Simulation summary

DFT (r2SCAN) gives hexagonal Ba₅Mg [P-62m] a formation energy of 0.07 eV/atom.